r²SCAN run on Pd3TiSr2Sb4 (space group P-4m2, tetragonal) finished: stiffness coefficient c11 = 114 GPa, stiffness coefficient c12 = 51.8 GPa, stiffness coefficient c13 = 68.0 GPa, stiffness coefficient c33 = 116 GPa, stiffness coefficient c44 = 27.0 GPa, stiffness coefficient c66 = 30.5 GPa